Crystal & Space group & Case & Functional & Mean distance to the nearest neighbour [Å] & Distance between the film's outermost nuclei [Å] & Shortest distance between two atoms [Å] \\
\hline
intermetallic Ag$_{2}$CuAl(1 1 0) surface & P4mm, tetragonal & 8.5 Å slab & DFT-r2SCAN & 2.574 & 6.440 & 2.444 \\